According to r²SCAN+rVV10, a neutral As-on-Pd antisite (14-fold site) in triclinic Pd₃As (P1) (Pd-rich limit, 32-atom supercell) (remark: doubtful: it includes the strain energy of another functional's geometry) has a formation energy of 2.92 eV.

According to rev-vdW-DF2, tetragonal Au₂RuO₅ (I4mm) has a volume of 14.0 Å³ per atom.

According to DFT (PBEsol), rhombohedral Al₈Nb (R3m) (two widely spaced dopants) (remark: doubtful: the cell, or its vacuum, may be too small for this result) has an interaction energy of the pair (negative for attraction) of 0.288 eV.

At the CHGNet 0.3.0 (machine-learned potential) level, tetragonal MnRb₂F₅ (P4/mmm) (remark: not the ground state) shows a bulk modulus of 23 GPa.

At the DFT (PBEsol) level, monoclinic VTaMgO₆ (Cm) shows a mean electronic relative permittivity of 4.888 and a long-wavelength refractive index (mean over directions) of 2.211.

According to r²SCAN+D3(BJ)-ATM, N substituting for O (4-fold site) in LiO2 (P21/c) (1 in 32) (remark: doubtful: the cell isn't fully relaxed) has a net spin moment of the cell of 3 μB and a largest spin moment on one atom of 0.355 μB.

According to HSE06@PBE, a neutral native O interstitial in monoclinic NbTa₂SbO₁₀ (Cm) (supercell of 28 atoms) has a calculated widest gap near the Fermi level of 4.270 eV and a calculated gap between filled and empty levels of 4.270 eV.

At the BLYP level, monoclinic InAgMg₂Se₄ (Cm) (remark: doubtful: the gap is so narrow that the bands may be inverted) shows an electron effective mass of 0.10 electron masses.

According to mBEEF, Au at the Mg position in monoclinic Zn₃MgSSe₃ (Cm) (1 out of 4) (remark: doubtful: the moment doesn't fit the electron count, so bands are partly filled on this k-mesh) has a net spin moment of the cell of 0.554 μB and a largest spin moment on one atom of 0.144 μB.

At the hybrid DFT (HSE06) level, orthorhombic Ga₆Mg₂Ba (Immm) (remark: doubtful: it includes the strain energy of another functional's geometry) shows a formation energy of -0.27 eV per atom.

According to MACE-MPA-0 (machine-learned potential), cubic Mo₁₃Nb₃ (Pm3̄m) has a volume of 16.1 Å³ per atom.

At the hybrid DFT (HSE06) level, cubic Cs₂PoAt₆ (Fm3̄m) shows a volume of 52.0 Å³ per atom.

According to DFT (PBEsol), Fe at the Ir position in orthorhombic Sn₄IrRuCa₂ (Amm2) (1 out of 4) has a substitution energy of 1.37 eV.

According to DFT-LDA, orthorhombic In₂ZnSe₂S₂ (Cmm2) has a volume of 23.9 Å³ per atom.

According to AM05, orthorhombic Nb₄BaO₆ (Cmmm) has a density of states within about 0.4 eV of the Fermi level of 0.276 states/eV per atom.

According to DFT (r2SCAN), a (11-20) film of Ni₇Co₂ (≈8-Å-thick layer, film plane {211} in the underlying cubic frame, outermost Ni exchanged for Al) has a magnetic moment of 0.79 μB per atom.